* CdZnTe2 (space group P3m1), (11-20) surface, 6.6 Å film: HSE electron affinity χ 3.21 eV